PBEsol+D3 gives AlGaP2 (aluminum gallium phosphide) (space group No. 115) (remark: doubtful: it includes the strain energy of another functional's geometry) a mixing enthalpy with respect to F-43m AlP and F-43m GaP of 4.309 meV per atom.